Computed values

We ran r2SCAN+U+rVV10 on TiF4 (P63/m) and found that its modulus of elasticity in shear is 18.7 GPa and its elastic modulus (E) is 44.5 GPa.
We ran DFT (LDA) on Nb3Mn3GaGe2 (P-62m) and found that its modulus of elasticity in shear is 92 GPa and its elastic modulus (E) is 240 GPa.
When KCr3MnH12 (P1) is calculated with DFT-r2SCAN, the modulus of elasticity in shear is 27 GPa and the elastic modulus (E) is 63 GPa.
We ran DFT-r2SCAN on LiMgH3 (R-3) and found that its modulus of elasticity in shear is 29 GPa and its elastic modulus (E) is 70 GPa.
When CuZnSiPSe2 (I-42d) is calculated with r2SCAN+rVV10, the modulus of elasticity in shear is 38 GPa and the elastic modulus (E) is 98 GPa.
We ran DFT-r2SCAN on Ti3B5C (P-62m) and found that its modulus of elasticity in shear is 244 GPa and its elastic modulus (E) is 562 GPa.
We ran r2SCAN+rVV10 on P4S5 (P21) and found that its modulus of elasticity in shear is 8 GPa and its elastic modulus (E) is 19 GPa.
When La2LuB3N6 (P-1) is calculated with r2SCAN+rVV10, the modulus of elasticity in shear is 70 GPa and the elastic modulus (E) is 179 GPa.
When Rb5K4Pt2C4I5 (C2) is calculated with r2SCAN+rVV10, the modulus of elasticity in shear is 10 GPa and the elastic modulus (E) is 26 GPa.
We ran r2SCAN+rVV10 on SO2F2 (Fmm2) and found that its modulus of elasticity in shear is 8 GPa and its elastic modulus (E) is 19 GPa.
When Fe3O3(OH)3·H2O (P212121) is calculated with r2SCAN+U+rVV10, the modulus of elasticity in shear is 58 GPa and the elastic modulus (E) is 147 GPa.
When NaTiVN3 (Pc) is calculated with DFT-r2SCAN, the modulus of elasticity in shear is 99 GPa and the elastic modulus (E) is 240 GPa.